DFT results

Compound	Space group	Case	measured	Method	Remark	Result
Rb2Au	P-3m1	(01-13)-oriented surface	-	r²SCAN+rVV10	-	work function Φ 2.03 eV
KCu2SiS4	Pbcm	-	-	r²SCAN	-	maximum local magnetic moment 0.23 Bohr magnetons; magnetization 0.00 T; energetic preference for ferromagnetism over the lowest-lying alternative ordering -3 meV per magnetic atom
Ba3CaU4Pt8	Cmm2	-	-	r²SCAN	-	formation energy -0.85 eV/atom
diyttrium triselenide (Y2Se3)	Fddd	-	density 5.13 g/cm³	r²SCAN	-	crystallographic density Dx 4.73 g/cm^3; signed distance to the hull of all other phases (positive above) -94 meV atom⁻¹; atomisation energy per atom 5.36 eV/atom
Li5Au6Al	P2/m	-	-	r²SCAN	-	elastic shear modulus 23 GPa; elastic modulus 61 GPa
α-ThSi2-type LaSi2	I41/amd	temperature: 1200	-	PET-MAD, by classical dynamics	-	linear thermal expansivity α averaged over 300–1200 K in MD with a foundation potential 18.2 ppm/K
Na2CaOsN4	I-42m	-	-	r²SCAN	-	net magnetization 0.00 μ_B/atom
Ni2CuGa	P-3m1	(0001) surface, slab: large	-	r²SCAN	-	adsorption energy E_ads of C at the r2SCAN level 4.52 eV; ΔE_ads(CH3) at the r²SCAN level 0.52 eV; E_ads(C) − E_ads(CH3) (r²SCAN) 4.00 eV
MgGaAlO4	P4122	neutral oxygen vacancy, O-rich	-	r²SCAN	-	formation energy E_f 5.84 eV
Sr2AlO3Cl	P4/nmm	-	-	r²SCAN+rVV10	-	crystallographic density Dx 4.56 g/cm^3; signed distance to the hull of all other phases (positive above) 13 meV atom⁻¹; atomisation energy per atom 5.70 eV/atom
Rh3Cu	I4/mmm	(111)-oriented surface	-	r²SCAN	-	surface energy 2.30 J/m2
Sc2TaS6	P-31m	(133) surface	-	r²SCAN+D4	-	work function Φ 6.39 eV
VCoSb	F-43m	-	saturation moment per atom 0.06 μB (C1b, annealed at 850 C, weak itinerant ferromagnet, static magnetization)	r²SCAN	-	net magnetization 0.33 μ_B/atom
Ni12GaTe20Cl3	C2/m	(001)-oriented surface, no spin	-	r²SCAN+rVV10	-	work function Φ 6.19 eV
FePt2	I4/mmm	-	-	r²SCAN	-	formation energy -0.31 eV/atom
Na26ScNb7O32	P1	-	-	r²SCAN	-	crystallographic density Dx 3.72 g/cm^3; signed distance to the hull of all other phases (positive above) 45 meV atom⁻¹; atomisation energy per atom 4.88 eV/atom
Tl2SrO2	R-3m	(0001)-oriented surface	-	r²SCAN	-	IP 5.18 eV
Sr2C3	I-43d	-	-	r²SCAN	-	incompressibility 59 GPa
In7Ga8SbP16	C2	no spin	-	r²SCANh	-	cell volume per atom 22.9 A^3/atom
Li3AlB6C6	P-31m	-	-	HSE	-	calculated band gap 1.58 eV
Th2Tc2FeCoSi4	Ibam	-	-	r²SCAN	-	incompressibility 144 GPa
Gd2CrSiO8	I-4m2	-	-	HSE	-	calculated band gap 2.30 eV
Zn3Al4O9	R3m	-	-	a calculation of effective masses (r²SCAN on HSE06's structure, without spin-orbit coupling)	or more	maximum eigenvalue of the hole effective-mass tensor 50 m_0
Na3Al5Se8	P422	-	-	r²SCAN	-	cell volume per atom 23.4 A^3/atom
FeNiP6	C2/m	-	-	r²SCAN	-	cell volume per atom 14.4 A^3/atom
Hf3SbN2	P63/mmc	-	-	r²SCAN	-	incompressibility 191 GPa
ZrCo2GaAl4	I4/mmm	-	-	r²SCAN	-	formation energy -0.53 eV/atom
Ba3Ge4Te	Pnma	neutral tellurium vacancy	-	r²SCAN+rVV10	-	net moment change per monovacancy (ΔM_vac) 0.00 Bohr magnetons
YMg5Zn14O(OH)20F19	P1	-	-	r²SCAN	-	crystallographic density Dx 4.22 g/cm^3; signed distance to the hull of all other phases (positive above) 34 meV atom⁻¹; atomisation energy per atom 4.01 eV/atom
BaRh2SiAs	Cmcm	-	-	r²SCAN	-	crystallographic density Dx 7.00 g/cm^3; signed distance to the hull of all other phases (positive above) 62 meV atom⁻¹; atomisation energy per atom 5.03 eV/atom; electronic DOS g(EF) 0.53 per eV per atom
bismuth orthoniobate (BiNbO4)	C2/c	-	-	r²SCAN	-	elastic shear modulus 50 GPa; elastic modulus 134 GPa
Li18Cd11Sn9SbHS39	P1	-	-	HSE	-	calculated electronic band gap Eg with SOC included 2.64 eV